Task: estimate the PBE+D3(BJ) result for titanium tin sulfide (TiSnS4) (P3m1, trigonal) (remark: doubtful).
Answer: hole effective mass (harmonic mean over directions) 0.764 mₑ

Task: estimate the GGA-PBE result for ordered Hf0.5Zr0.25Ti0.25O2 (P-4m2, tetragonal) (2 + 2 superlattice) (remark: doubtful).
Answer: hole effective mass (harmonic mean over directions) 1.864 mₑ

Task: estimate the PBE+D3 result for Ba4TeSe3 (Pm-3m).
Answer: hole effective mass (harmonic mean over directions) 0.424 mₑ

Q: What does GGA-PBEsol give for ordered Al0.5Ga0.5As (P3m1, trigonal) (1 + 1 superlattice)?
A: The hole effective mass (harmonic mean over directions) is 0.162 mₑ.

Q: What does GGA-PBEsol give for ordered Mg0.5Cd0.5Te (P-4m2, tetragonal)?
A: The hole effective mass (harmonic mean over directions) is 0.278 mₑ.

Task: estimate the GGA-PBE result for AlBGa2P4 (Pm, monoclinic).
Answer: hole effective mass (harmonic mean over directions) 0.306 mₑ

Q: What does r²SCAN give for Ba2AsPBr2 (P1) (1 + 1 superlattice) (remark: doubtful: the gap is so narrow that the bands may be inverted)?
A: The hole effective mass (harmonic mean over directions) is 1.065 mₑ.

Q: What does PBE+D3(BJ) give for ordered Hf0.5Zr0.5SnS3Se (P3m1, trigonal) (1 + 1 superlattice)?
A: The hole effective mass (harmonic mean over directions) is 0.310 mₑ.

Task: estimate the r²SCAN result for ordered ZrSi0.5Ge0.5O4 (I-4, tetragonal) (remark: doubtful).
Answer: hole effective mass (harmonic mean over directions) 1.532 mₑ

Q: What does AM05 give for sodium silver gold oxide (NaAgAu2O2) (Cmme, orthorhombic) (1 + 1 superlattice) (remark: doubtful)?
A: The hole effective mass (harmonic mean over directions) is 0.693 mₑ.

Q: What does r²SCAN give for ordered Cs0.5Rb0.5Br (P4/mmm, tetragonal) (3 + 3 superlattice) (remark: doubtful: the result may have an error that comes from the set-up or the analysis)?
A: The hole effective mass (harmonic mean over directions) is 2.243 mₑ.

Task: estimate the r²SCAN result for ordered AlAs0.5P0.5 (P-4m2, tetragonal).
Answer: hole effective mass (harmonic mean over directions) 0.319 mₑ